compound; space group; method; directional harmonic mean hole mass ⟨1/mh*⟩⁻¹ [m_0]
LaHI2; R3m, no. 160; LDA+U; 3.161